Computed values

Q: What does HSEsol give for rocksalt zirconium carbide (Fm-3m, no. 225)?
A: The computed E_g is 0.0 eV.

Experiment gives TlAgTe2 (phase not stated) a band gap of 0.6 eV.
Task: estimate the r2SCANh result for TlAgTe2 (I-4m2).
Answer: computed E_g 0.0 eV